## Al7BN8 (Cm), interstitial Ru, an ordered alloy
G₀W₀@r2SCAN + r2SCAN relaxation energies results
remark: a lower state may be missing; less sure for a partly filled d or f shell; an unsure finite-size correction; the host's gap may be too narrow; not converged with the cell's size; not checked against measurements
transition level above valence band (+3/+2): 1.25 eV

## HfZrO₄ (HZO) (Pc), Sc–H complex (Sc_Hf–Hᵢ), an ordered alloy, in its lowest form at each charge
r²SCAN results
remark: one charge would lose its carrier to a band; not checked against measurements
transition level above valence band (+1/0): -0.09 eV
pressure coefficient of the transition level's height above the valence band (+1/0): -2 meV/GPa
pressure coefficient of the transition level's depth below the conduction band (+1/0): 15 meV/GPa